{"compound": "non-crystalline InGaZnO4 formed by cooling at 3 kelvin per picosecond", "system": "O atom (bonded to 3 Ga and 1 Zn; 3.00 Å from the defect) at an O vacancy holding two H (charge 0; as two H on metals; the missing O was bonded to 2 In and 1 Ga; nearest metals Ga at 1.9 Å, In at 2.0 Å, In at 2.5 Å, Zn at 3.1 Å and Ga at 3.4 Å)", "method": "LAK on r2SCAN geometries", "remark": "such values missed their lab check; a learned potential made the glass", "¹⁷O quadrupolar coupling constant C_Q [MHz]": 2.87}